Calculated properties

Compound & System & Functional & Decadic logarithm of the forward rate coefficient in s⁻¹ at 200 °C & Decadic logarithm of the forward rate coefficient in s⁻¹ at 300 °C & Decadic logarithm of the forward rate coefficient in s⁻¹ at 400 °C & log10 of the backward rate constant in site⁻¹ s⁻¹ at 300 °C and unit coverages \\
\hline
reaction Si(CH3)(OC(CH3)(CHC(CH3)(O)))* → acac* + SiCH3* on Ru(0001) & acac: acetylacetonate & harmonic transition-state theory on RPBE//rev-vdW-DF2 & 9.1 & 9.9 & 10.5 & 7.8 \\